Computed values

Calculations on K2F13 (P-1, No. 2) with r2SCAN yield a formation energy from the elements of -0.81 eV/atom. With r2SCAN, we obtain for CaMg30HfO32 (P4/mmm, No. 123) a nearest-neighbour bond length d(Mg–O) of 2.02 Å, a nearest-neighbour bond length d(Hf–O) of 2.09 Å and a nearest-neighbour bond length d(Ca–O) of 2.17 Å. Calculations on Ca8Zn3CoSi8O28 (P-4, No. 81) with r2SCAN+U yield an electron eff. mass (ab plane) of 0.47 m₀ and an effective mass of electrons along the crystallographic c axis of 0.55 m₀. Calculations on La5Pd5Cu2 (C2/m) with r2SCAN yield a formation energy from the elements of -0.67 eV/atom. Calculations on NiPt2Zn (Pmmm, No. 47) with r2SCAN yield a nearest-neighbour bond length d(Ni–Pt) of 2.63 Å and a nearest-neighbour bond length d(Pt–Zn) of 2.66 Å. Calculations on YRh2Zn3 (Cmcm, No. 63) with r2SCAN yield a 4d orbital population per Y atom (occupied states) of 2.2, a centre of gravity of the occupied Y 4d states with respect to the Fermi energy of -2.51 eV, a 4d orbital population per Rh atom (occupied states) of 8.7, a centre of gravity of the occupied Rh 4d states with respect to the Fermi energy of -2.40 eV, a 3d orbital population per Zn atom (occupied states) of 10 and a centre of gravity of the occupied Zn 3d states with respect to the Fermi energy of -7.31 eV. Calculations on Ga2PuBr5 (Fmmm, No. 69) with r2SCAN+rVV10 yield a magnitude of m_s(Pu) with SOC of 4.59 μ_B. With r2SCAN, we obtain for Ti12NiZn3 (P4/mmm) a ρλ figure of merit along the worst transport axis of 27.2 ×10⁻¹⁶ Ω m² and a charge-current spin polarization P_j of 10 %.